Simulation summary

formula; space group; method; E_form [eV/atom]
Y4MnN5; P4/nmm; r2SCAN meta-GGA; -1.58